Computed values

According to DFT (r2SCAN), SrPdAs in No. 109 has a heat of formation of -1.08 eV per atom.

As measured, UO2(SeO4) (phase not stated) has a formation enthalpy of -1539.3 kJ/mol (298.15 K). According to DFT (r2SCAN), UO2(SeO4) in P21/c has a heat of formation of -1.95 eV per atom.

According to DFT (r2SCAN), Sc2Ag in Pnma has a heat of formation of -0.19 eV per atom.

At the DFT (r2SCAN) level, Mg<sub>2</sub>MoGa<sub>3</sub> in No. 63 shows a heat of formation of -0.22 eV per atom.

At the DFT (r2SCAN) level, SrRhPdGa<sub>2</sub> in No. 119 shows a heat of formation of -0.75 eV per atom.

According to r2SCAN+rVV10, RbCdRuBr<sub>6</sub> in No. 5 has a heat of formation of -0.93 eV per atom.

According to r2SCAN+rVV10, Fr<sub>2</sub>PdCl<sub>5</sub> in No. 123 has a heat of formation of -1.57 eV per atom.

According to r2SCAN+rVV10, SrNiBi2 in P4/nmm has a heat of formation of -0.46 eV per atom.

According to r2SCAN+U, CaFe<sub>2</sub>NpO<sub>6</sub> in No. 1 has a heat of formation of -2.46 eV per atom.

According to r2SCAN+rVV10, PbAc<sub>2</sub>I<sub>2</sub> in No. 166 has a heat of formation of -1.37 eV per atom.

According to r2SCAN+rVV10, Fr<sub>2</sub>TeCl<sub>4</sub> in No. 139 has a heat of formation of -1.60 eV per atom.

According to DFT (r2SCAN), YRuAl<sub>3</sub> in No. 221 has a heat of formation of -0.64 eV per atom.

According to r2SCAN+rVV10, Ba<sub>2</sub>InPaS<sub>6</sub> in No. 14 has a heat of formation of -1.89 eV per atom.

According to DFT (r2SCAN), AgZn<sub>8</sub>Ga<sub>2</sub> in No. 12 has a heat of formation of 0.04 eV per atom.

At the r2SCAN+rVV10 level, C<sub>12</sub>H<sub>8</sub>AgAsF<sub>6</sub>N<sub>4</sub>S in No. 2 shows a heat of formation of -0.48 eV per atom.

At the r2SCAN+rVV10 level, SrCa<sub>2</sub>Sb<sub>2</sub> in No. 164 shows a heat of formation of -1.24 eV per atom.

According to DFT (r2SCAN), La4Ni2Zn3 in P2/m has a heat of formation of -0.33 eV per atom.

According to r2SCAN+rVV10, C<sub>12</sub>H<sub>8</sub>FN<sub>3</sub> in No. 2 has a heat of formation of -0.04 eV per atom.

According to DFT (r2SCAN), Ba7HfN6 in Pbcn has a heat of formation of -0.87 eV per atom.

At the DFT (r2SCAN) level, Ca<sub>2</sub>Zn<sub>2</sub>GeSi in No. 187 shows a heat of formation of -0.58 eV per atom.

According to r2SCAN+rVV10, CsK2SbI6 in R3 has a heat of formation of -1.14 eV per atom.

According to DFT (r2SCAN), BaMgGaSn<sub>2</sub> in No. 119 has a heat of formation of -0.46 eV per atom.

At the r2SCAN+rVV10 level, La8Bi5Se in I-4 shows a heat of formation of -1.22 eV per atom.

According to DFT (r2SCAN), Ra<sub>2</sub>CuScO<sub>4</sub> in No. 123 has a heat of formation of -2.71 eV per atom.

At the DFT (r2SCAN) level, RbKCl<sub>2</sub>F<sub>8</sub> in No. 82 shows a heat of formation of -1.51 eV per atom.

At the DFT (r2SCAN) level, HfCu2As2 in P-3m1 shows a heat of formation of -0.49 eV per atom.

According to r2SCAN+rVV10, NpSe<sub>2</sub>I<sub>12</sub> in No. 166 has a heat of formation of -0.33 eV per atom.

According to DFT (r2SCAN), ZrRuGa in No. 189 has a heat of formation of -0.71 eV per atom.

According to DFT (r2SCAN), Ti3Al2Sn in Cmmm has a heat of formation of -0.41 eV per atom.

At the DFT (r2SCAN) level, CdReO<sub>4</sub>Cl in No. 12 shows a heat of formation of -1.63 eV per atom.

According to DFT (r2SCAN), Ba<sub>6</sub>NiAg<sub>3</sub> in No. 14 has a heat of formation of -0.10 eV per atom.

At the r2SCAN+U+rVV10 level, Fr2CuMoCl6 in Fm-3m shows a heat of formation of -1.57 eV per atom.